Simulation summary

[r2SCAN+rVV10] CsBaPt4 (space group F-43m): net magnetization = 0.00 μ_B/atom
[r2SCAN meta-GGA] Ba2Rh5B4 (space group C2/m): net magnetization = 0.00 μ_B/atom
[r2SCAN meta-GGA] GdMg2Ni9 (space group R-3m): net magnetization = 0.32 μ_B/atom
[r2SCAN meta-GGA] NiPtGe (space group P-62m): net magnetization = 0.00 μ_B/atom